DFT results

Calculations on Ag3F7Ge in R3m with PBEsol yield an atomic volume of 12.9 Å³ per atom. With r²SCAN, we obtain for ClCsF6 in R-3m an atomic volume of 17.5 Å³ per atom.